{"formula": "a-InGaZnO4", "case": "O atom (bonded to 2 Ga and 1 Zn; 3.04 Å from the defect) at interstitial H (charge -1; as H on metal; nearest metals Zn at 1.8 Å, In at 2.0 Å, Ga at 2.8 Å, Ga at 3.1 Å and In at 3.2 Å)", "xc": "r2SCAN", "remark": "not checked against measurements; a learned potential made the glass; usually not the lowest form at this charge; without the cell's charged background, about 0.2 eV higher per unit of positive charge; with the core hole its sign may differ", "initial-state O 1s binding-energy shift (relative to its element's mean in the defect-free film) [eV]": -0.28, "initial-state O 1s binding-energy shift (relative to the same atom without the defect) [eV]": 0.15}